Calculated properties

According to r2SCAN and r2SCAN+rVV10, ZnIn2Te2S2 (space group P1) has a high-frequency relative permittivity of 7.28, an ionic contribution to the dielectric constant of 3.45, a refractive index (RI) of 2.70, a n_max − n_min of 0.185, a sub-bandgap reflectance of 0.211 and an optical polarizability of 32.2 Å³ per formula unit.
At the HSE level, double perovskite Ba₂NiWO₆ shows a high-frequency relative permittivity of 4.52, a refractive index (RI) of 2.13, a n_max − n_min of 0.000, a sub-bandgap reflectance of 0.130 and an optical polarizability of 17.0 Å³ per formula unit.
According to HSE, blödite-type Na₂Mn(SO₄)₂·4H₂O has a high-frequency relative permittivity of 2.25, a refractive index (RI) of 1.50, a n_max − n_min of 0.007, a sub-bandgap reflectance of 0.040 and an optical polarizability of 17.7 Å³ per formula unit.
According to r²SCAN, MgCrO4 (space group C2/m) has a high-frequency relative permittivity of 3.38, an ionic contribution to the dielectric constant of 4.05, a refractive index (RI) of 1.84, a n_max − n_min of 0.053, a sub-bandgap reflectance of 0.087 and an optical polarizability of 7.82 Å³ per formula unit.